Formula & Symmetry & Theory & DOS near E$_{F}$ (about ±0.2 eV) [states/eV per atom] & Largest atomic spin magnetic moment [Bohr magnetons] & Maximum magnitude of the site-projected orbital moment [Bohr magnetons] \\
\hline
NbVCl6 & Fm-3m & PBEsol+SOC & 0.528 & 2.299 & 0.067 \\